Simulation summary

According to r2SCAN, Nb14S5 (Pnma) has an occupation n_4d per Nb atom of 4.3, an EF-referenced center of mass of the occupied Nb 4d partial DOS of -2.40 eV, an occupation n_3p per S atom of 4.3 and an EF-referenced center of mass of the occupied S 3p partial DOS of -6.63 eV.

According to r2SCAN, TiMo2Al (F-43m) has an occupation n_3d per Ti atom of 2.8, an EF-referenced center of mass of the occupied Ti 3d partial DOS of -2.13 eV, an occupation n_4d per Mo atom of 5.4, an EF-referenced center of mass of the occupied Mo 4d partial DOS of -2.51 eV, an occupation n_3p per Al atom of 2.4 and an EF-referenced center of mass of the occupied Al 3p partial DOS of -3.08 eV.